Computed values

| formula | case | method | average interatomic distance in the bonds that stretch [angstrom] |
|---|---|---|---|
| (101) surface of α-cristobalite SiO2 with 4.9 Q³ silanols/nm² | band of the O-H stretch of weakly hydrogen-bonded OH bonded to Si (the higher in wavenumber of 2 such; 3 modes per cell) at the reacting site before the step O-H* + MoOCl4 → O-MoOCl3* + HCl, 1.6 nm² per periodic cell | rev-vdW-DF2 | 0.976 |